Q: What does HSE06 give for O_i near the SiO₂/4H-SiC interface on the polar c-plane faces (2.0 Å into the amorphous SiO2 from interface 2, the C face, (000-1), of 4H-SiC against SiO2, bonded to 1 O + 1 Si at charge 0, bonded to 2 Si at charge -2) (remark: one site in one model; its rebonding leaves an atom further out short of a bond; its depth differs with its charge)?
A: The net spin polarization N↑ − N↓ in charge state -1 is 1 μ_B, the length of the shortest bond formed by the O atom, with Si, charge state -1 is 1.560 Å, the IAO partial charge on O (charge state -1) is -0.93 e and the Hirshfeld spin on the main spin-bearing atom, C, q = -1 is 0.59 μ_B.

Task: estimate the HSE06 result for a regular Si atom (as a self-trapping site) near the interface of amorphous HfO2 on amorphous SiO2 (2.9 Å into the amorphous SiO2 from interface 1, at a site bonded to 4 O) (remark: one site in one model).
Answer: net spin polarization N↑ − N↓ in charge state 0 0.00 μ_B